{"formula": "GaN (gallium mononitride)", "case": "complex of Si incorporated on the Ga sublattice and Mn incorporated on the Ga sublattice (Si_Ga–Mn_Ga), charge +1, spin 2, about Cs symmetry, nucleus: Ga with 4 N at 1.94 to 1.95 Å, 3.2 Å from the atom with the most spin, mean of 2 alike", "xc": "HSE06", "remark": "the isotropic part lacks core polarization", "smallest-magnitude principal value of the ⁶⁹Ga hyperfine tensor [MHz]": 15.1, "⁶⁹Ga principal hyperfine coupling constant (second largest in magnitude) [MHz]": 15.5, "principal value of A(⁶⁹Ga) with the greatest magnitude [MHz]": 19.1}